DFT results

## LiCd2GaS4 (I-42m, tetragonal)
r2SCAN results
energy offset between the first and second valence bands: 0.00 eV

## FeScIrO6 (P-31c)
HSE06 results
size of the largest magnetic moment inside any iron atomic sphere: 4.05 μB
size of the largest magnetic moment inside any iridium atomic sphere: 1.13 μB
size of the largest magnetic moment inside any oxygen atomic sphere: 0.11 μB